| Formula | Symmetry | Method | Result |
|---|---|---|---|
| ZnBeSe2 | Cm | evGW@r2SCAN | calculated band gap 3.76 eV |
| Sc4Sb2BiP | P-3m1 | DFT (r2SCAN) | atomic volume 24.2 Å³ per atom |